Simulation summary

OFR2 run on V₄AlC₃ MAX phase finished: crystal density = 5.35 g/cm3, density of states at the Fermi level = 0.38 per eV per atom [measured: density = 5.16 g/cm³ (theoretical density from lattice parameters)]
r2SCAN+rVV10 run on Rb₃Tl₃Bi₂ [Cmcm, No. 63] finished: crystal density = 6.75 g/cm3, signed distance to the hull of all other phases (positive above) = 5 meV/atom, atomisation energy per atom = 2.16 eV/atom, density of states at the Fermi level = 0.26 per eV per atom
r2SCAN run on LaMg₆Ga₂ [P4/mmm, No. 123] finished: crystal density = 3.44 g/cm3, signed distance to the hull of all other phases (positive above) = 4 meV/atom, atomisation energy per atom = 2.49 eV/atom, density of states at the Fermi level = 0.35 per eV per atom
r2SCAN run on YZr2N2 [Immm] finished: crystal density = 6.23 g/cm3, signed distance to the hull of all other phases (positive above) = 47 meV/atom, atomisation energy per atom = 6.58 eV/atom, density of states at the Fermi level = 0.47 per eV per atom
r2SCAN run on Ta3Si2 [P4/mbm] finished: crystal density = 12.76 g/cm3, signed distance to the hull of all other phases (positive above) = 44 meV/atom, atomisation energy per atom = 7.21 eV/atom, density of states at the Fermi level = 0.57 per eV per atom
r2SCAN run on Y3Zr5N8 [R-3m] finished: crystal density = 6.74 g/cm3, signed distance to the hull of all other phases (positive above) = 15 meV/atom, atomisation energy per atom = 6.90 eV/atom, density of states at the Fermi level = 0.23 per eV per atom
r2SCAN run on Sc32AlSb31 [Im-3m] finished: crystal density = 5.75 g/cm3, signed distance to the hull of all other phases (positive above) = 438 meV/atom, atomisation energy per atom = 3.97 eV/atom, density of states at the Fermi level = 1.05 per eV per atom
r2SCAN run on Y₂Ga₃Al₃(BO₃)₈ [P1, No. 1] finished: crystal density = 4.19 g/cm3, signed distance to the hull of all other phases (positive above) = 5 meV/atom, atomisation energy per atom = 6.47 eV/atom